r²SCAN gives CaSn2S3 (I4/mmm) a calculated smallest direct gap of 0.378 eV.